| Crystal | Space group | System | Functional | Remark | Result |
|---|---|---|---|---|---|
| rhombohedral scandium indium selenide ScInSe2 | #166 | electron carriers | HSE06+SOC | - | peak relaxation-time-normalized power factor at 300 K with S at least 100 μV K⁻¹ in absolute value 12 ×10¹⁰ W/(m K² s) |
| NiCu2Zn | P4/mmm | - | r²SCAN | - | average on-site force constant of Ni 126 N/m; average on-site force constant of Cu 125 N/m; average on-site force constant of Zn 128 N/m |
| monoclinic Cu2Ga2Te3Se | #5 | - | r2SCAN+rVV10 and r2SCAN | - | ⟨ε∞⟩ 11.16 |
| hexagonal La2O2Te | #194 | - | r²SCAN | - | upper limit of the phonon spectrum 523 cm⁻¹; DOS-weighted average phonon frequency ωav 201 cm⁻¹; equivalent Debye temperature for the first phonon frequency moment 386 K; maximum phonon gap 0 cm⁻¹; zero-point energy 37.4 meV per atom; heat capacity per unit mass at constant volume and 298 K 0.259 J g⁻¹ K⁻¹ |
| tetragonal WOCl4 | #79 | free holes | HSE06+SOC | The holes are so heavy that they may hop rather than move in bands, which the calculation assumes | highest power factor normalised by the relaxation time at 300 K 11 ×10¹⁰ W/(m K² s); highest power factor normalised by the relaxation time at 600 K 10 ×10¹⁰ W/(m K² s); highest power factor normalised by the relaxation time at 900 K 13 ×10¹⁰ W/(m K² s) |
| SrCa2Bi2 | P-3m1 | at 600 K | r2SCAN+rVV10 | - | lattice thermal conductivity κL of an individual 100 nm crystallite along the a axis 0.89 W/m-K; intragrain lattice thermal conductivity along b for a grain size of 100 nm 0.89 W/m-K; single-grain lattice thermal conductivity κl (c axis, 100 nm grain) 0.94 W/m-K |
| hexagonal barium silver antimonide BaAgSb | #194 | free holes | r2SCAN+SOC | The undoped crystal's own electrons and holes change the coefficient by 10 μV/K or more up to 10¹⁸ per cm³ at 300 K, up to 10¹⁹ at 600 K and up to 10¹⁹ at 900 K, and the second set's often at heavier doping and lower temperature too. Those values hang on the gap, and on giving electrons and holes the same relaxation time. r2SCAN usually makes a gap too narrow. HSE06 gives these bands a gap of 0.33 eV | thermoelectric power at 600 K and a carrier density of 1e+18 cm⁻³ 37 uV/K; thermoelectric power at 600 K and a carrier density of 1e+19 cm⁻³ 123 uV/K; thermoelectric power at 600 K and a carrier density of 1e+20 cm⁻³ 83 uV/K |
| tetragonal manganese gallium selenide MnGa2Se4 | #121 | - | r2SCAN and PBEsol+U | - | static k value 10.4 |
| rhombohedral strontium lanthanum bismuth oxide Sr2LaBiO6 | #148 | electron carriers | r2SCAN+SOC | - | thermoelectric power at 300 K and a carrier density of 1e+18 cm⁻³ -545 uV/K; thermoelectric power at 300 K and a carrier density of 1e+19 cm⁻³ -348 uV/K; thermoelectric power at 300 K and a carrier density of 1e+20 cm⁻³ -165 uV/K; thermoelectric power at 300 K and a carrier density of 1e+21 cm⁻³ -53 uV/K |
| hexagonal Dy-Cd compound DyCd2 | #191 | - | r²SCAN | - | plasma frequency 5.4 eV; vF,rms 0.64 ×10⁶ m/s; logarithmic average phonon frequency ω_log 7.0 meV; root-mean-square phonon energy ħω_2 weighted by electron–phonon coupling 8.5 meV; electron-phonon coupling constant λ times mean square phonon energy 48 meV²; energy below which phonons contribute 50% of the EPC constant λ 6.3 meV |
| hexagonal niobium gallium carbide Nb4GaC3 | #194 | - | r²SCAN | - | superconducting Tc (mu* = 0.10) 1.3 K; superconducting Tc (mu* = 0.16) 0.20 K |
| monoclinic calcium silver tantalum oxide Ca2Ag3TaO6 | #12 | at 300 kelvin | r²SCAN | - | phonon thermal conductivity 7.8 W/m-K; lattice contribution to thermal conductivity in the isotopically pure limit 7.8 W/m-K; lattice thermal conductivity including grain-boundary scattering (100 nm grains) 4.5 W/m-K; phonon thermal diffusivity 3.5 mm²/s; heat capacity at constant volume (Cv) 2.21 MJ/(m³ K); heat-capacity-weighted relative anharmonic linewidth (% of phonon frequency) 2.4 |
| orthorhombic titanium germanide TiGe | #63 | - | r²SCAN | - | plasma frequency 2.8 eV; vF,rms 0.33 ×10⁶ m/s; spin-summed density of states at the Fermi energy 0.46 per eV per atom; λe-ph 0.31; transport electron-phonon coupling constant 0.30; λtr-weighted median phonon energy 22 meV |
| orthorhombic potassium silver neptunium sulfide KAgNpS3 | #63 | - | r2SCAN and HSE06 | - | static k value 12.0 |
| ilmenite CdTiO3 | #148 | at 600 kelvin | r²SCAN | - | lattice thermal conductivity κL of an individual 100 nm crystallite along the a axis 2.7 W/m-K; intragrain lattice thermal conductivity along b for a grain size of 100 nm 2.7 W/m-K; single-grain lattice thermal conductivity κl (c axis, 100 nm grain) 2.2 W/m-K |
| Na2Lu2B2TeO10 | P21/c | - | r²SCAN | without LO-TO splitting | top zone-centre optical mode 1379 cm⁻¹ |
| trigonal Mg2Ga2Te2S3 | #164 | - | r2SCAN+rVV10 | without LO-TO splitting | top zone-centre optical mode 445 cm⁻¹ |
| hexagonal Na3La9O3(BO3)8 | #189 | - | r²SCAN | - | average on-site force constant of Na 41 N/m; average on-site force constant of La 199 N/m; average on-site force constant of B 620 N/m; average on-site force constant of O 274 N/m |
| SrMg3TiN4 | Cm | at 600 K | r²SCAN | - | phonon frequency at 50% of cumulative κ_lat (grain size 100 nm) 141 cm⁻¹; phonon frequency at 90% of cumulative κ_lat (grain size 100 nm) 385 cm⁻¹ |
| hexagonal potassium copper selenide KCuSe | #194 | - | r²SCAN | - | K RMS displacement per axis at 298 K 0.130 Å; Cu RMS displacement per axis at 298 K 0.115 Å; Se RMS displacement per axis at 298 K 0.109 Å |
| tetragonal Sb2O(SO4)2 | #92 | - | r²SCAN | signs depend on the cell's orientation | piezo constant e14 -0.29 C m⁻² |
| rhombohedral LaAgSeS | #166 | - | HSE | - | high-frequency dielectric constant ε∞ 6.82; optical refractive index 2.61; birefringence 0.027; sub-bandgap reflectance 0.199; electronic polarisability 15.9 Å³ per formula unit |
| monoclinic Pd2GeO6 | #12 | at 600 kelvin | r2SCAN+rVV10 | - | phonon thermal conductivity along the a axis 24 W/m-K; b-direction phonon thermal conductivity kph 43 W/m-K; LTC along the c-axis 18 W/m-K |
| trigonal Ca10(PO4)6Te | #147 | at 300 kelvin | r²SCAN | - | phonon thermal conductivity along the a axis 1.1 W/m-K; b-direction phonon thermal conductivity kph 1.1 W/m-K; LTC along the c-axis 1.5 W/m-K |